Computed values

We ran optB86b-vdW on the (11-20) surface of InBiSe2 [R3m] (6.3 Å film) and found that its EA is 3.97 eV.
We ran DFT-HSE06 on monoclinic yttrium silver tin telluride YAgSnTe₃ (001) [P2₁/m] (9.4 Å film) and found that its EA is 3.92 eV.